When Sb4O2S2TeSe in Cm (uniaxial [010] strain of -1%) is calculated with rVV10, the calculated Eg is 0.62 eV.